Computed values

MnFeCo3Ni3 (#25), with the lattice vectors of MnFePd3Ni3 / LAK / electronic density of states near the Fermi level (within about 0.2 eV) 0.563 states/eV per atom / spin polarisation near the Fermi level -57.86 % / largest on-site spin moment 3.793 μB
GaAlPSb (R3m) / rSCAN (remark: doubtful) / electronic density of states near the Fermi level (within about 0.2 eV) 0.017 states/eV per atom
CoPdSi2 (#4), uniaxial strain ε = -3% along [010] / DFT (PBEsol) / electronic density of states near the Fermi level (within about 0.2 eV) 0.407 states/eV per atom / strain energy Es 6.175 meV/atom / tension-positive uniaxial stress -5.616 GPa
Zr2AgCuSi4 (#115), uniaxial strain ε = -1% along [110] / DFT (LDA) / electronic density of states near the Fermi level (within about 0.2 eV) 0.385 states/eV per atom / strain energy Es 1.206 meV/atom / tension-positive uniaxial stress -2.669 GPa
LiZrNbAg (Pmm2), on the lattice of LiZrNbCu / DFT (LDA) / electronic density of states near the Fermi level (within about 0.2 eV) 0.760 states/eV per atom
WReSe2Te2 (P-6m2) / DFT (PBE) / electronic density of states near the Fermi level (within about 0.2 eV) 0.500 states/eV per atom
La2MoSbSe2 (P-4m2), at 1 GPa / DFT (LDA) / electronic density of states near the Fermi level (within about 0.2 eV) 0.751 states/eV per atom
SiC (Pmma) / PBE+D3(BJ) / electronic density of states near the Fermi level (within about 0.2 eV) 0.205 states/eV per atom / mean Fermi speed 8.020 10⁵ m/s
ordered Ta0.5Nb0.5C (#187) / DFT (PBEsol) / electronic density of states near the Fermi level (within about 0.2 eV) 0.452 states/eV per atom / mean Fermi speed 5.913 10⁵ m/s
Pd8PI (#81), uniaxial strain ε = -1% along [110] / DFT (PBEsol) / electronic density of states near the Fermi level (within about 0.2 eV) 0.466 states/eV per atom
TiAgCoAl (#99) / DFT (PBE) / electronic density of states near the Fermi level (within about 0.2 eV) 0.825 states/eV per atom / mean Fermi speed 2.864 10⁵ m/s / spin polarisation near the Fermi level 26.06 % / largest on-site spin moment 0.461 μB / unscreened plasma energy averaged over polarisation directions 4.124 eV / intraband plasma frequency ωp (E ∥ ab) 4.470 eV
Ag3In (#65) / DFT (r2SCAN) / electronic density of states near the Fermi level (within about 0.2 eV) 0.283 states/eV per atom
ReZn (#221) / WC / electronic density of states near the Fermi level (within about 0.2 eV) 0.802 states/eV per atom / mean Fermi speed 5.867 10⁵ m/s
HfTiN2 (Pmmn), on the lattice of HfZrN2 / vdW-DF-C09 / electronic density of states near the Fermi level (within about 0.2 eV) 0.349 states/eV per atom
TiWRu2 (P4/mmm), -3% biaxial strain in the (001) plane / DFT (PBEsol) / electronic density of states near the Fermi level (within about 0.2 eV) 0.682 states/eV per atom / mean Fermi speed 5.007 10⁵ m/s
In4NAs3 (Cmmm) / DFT (LDA) / electronic density of states near the Fermi level (within about 0.2 eV) 0.424 states/eV per atom
Ag6GaSb (#25), uniaxial strain ε = -2.25% along [100] / DFT (PBEsol) / electronic density of states near the Fermi level (within about 0.2 eV) 0.289 states/eV per atom / strain energy Es 2.191 meV/atom / tension-positive uniaxial stress -1.756 GPa
CoAgAl (#216) / DFT (PBEsol) (remark: not the ground state) / electronic density of states near the Fermi level (within about 0.2 eV) 1.671 states/eV per atom / mean Fermi speed 1.876 10⁵ m/s / spin polarisation near the Fermi level -70.29 % / largest on-site spin moment 1.221 μB
NbMo2CN2 (#187) / DFT (LDA) / electronic density of states near the Fermi level (within about 0.2 eV) 0.286 states/eV per atom
LiPdSi2 (Cmcm) / rev-vdW-DF2 / electronic density of states near the Fermi level (within about 0.2 eV) 0.399 states/eV per atom
MoCrSe6 (#6), under an applied pressure of 4.5 GPa / DFT (LDA) / electronic density of states near the Fermi level (within about 0.2 eV) 0.375 states/eV per atom
ordered W0.5Mo0.5N (#25), (010)-plane biaxial strain: -1% / DFT (PBE) / electronic density of states near the Fermi level (within about 0.2 eV) 0.524 states/eV per atom / mean Fermi speed 5.431 10⁵ m/s / strain energy Es 4.510 meV/atom / ⟨σ∥⟩ (tension positive) -6.932 GPa
BaSrNb2O6 (#123), under an applied pressure of 10 GPa / DFT (LDA) / electronic density of states near the Fermi level (within about 0.2 eV) 0.237 states/eV per atom
Ag2CuAl (#156), under an applied pressure of 2.5 GPa / LDA (VWN) / electronic density of states near the Fermi level (within about 0.2 eV) 0.214 states/eV per atom / mean Fermi speed 9.773 10⁵ m/s
VMoN2 (R-3m) / DFT (r2SCAN) (remark: doubtful) / electronic density of states near the Fermi level (within about 0.2 eV) 0.816 states/eV per atom / mean Fermi speed 3.915 10⁵ m/s
CuGaO2 (#160), under an applied pressure of 1.5 GPa / DFT (r2SCAN) / electronic density of states near the Fermi level (within about 0.2 eV) 0.359 states/eV per atom / mean Fermi speed 1.724 10⁵ m/s
BaCaRu2O6 (#121) / DFT (PBE) / electronic density of states near the Fermi level (within about 0.2 eV) 0.434 states/eV per atom / spin polarisation near the Fermi level -45.67 % / largest on-site spin moment 1.325 μB
B2 CoFe, under an applied pressure of 3 GPa / rSCAN / electronic density of states near the Fermi level (within about 0.2 eV) 0.389 states/eV per atom / mean Fermi speed 5.416 10⁵ m/s / spin polarisation near the Fermi level -30.08 % / largest on-site spin moment 3.025 μB [expt.: CoFe (Pm-3m) at ambient pressure: ordered moment = 2.9 μB (for Fe)]
Ni3Sn (#59) / DFT (PBE) (remark: doubtful) / electronic density of states near the Fermi level (within about 0.2 eV) 0.626 states/eV per atom
HfMoN2 (P-6m2), +2.4% biaxial strain in the (11-20) plane, other dimensions held / DFT (PBE) / electronic density of states near the Fermi level (within about 0.2 eV) 0.401 states/eV per atom / ⟨σ∥⟩ (tension positive) 16.01 GPa
FeCrSiGe (P21), -0.5% biaxial strain in the (100) plane / DFT (PBEsol) / electronic density of states near the Fermi level (within about 0.2 eV) 0.880 states/eV per atom / spin polarisation near the Fermi level -10.76 % / largest on-site spin moment 0.711 μB / strain energy Es 0.835 meV/atom / ⟨σ∥⟩ (tension positive) -1.963 GPa
ZrNbN2 (#187) / r²SCAN+rVV10 / electronic density of states near the Fermi level (within about 0.2 eV) 0.382 states/eV per atom / mean Fermi speed 4.223 10⁵ m/s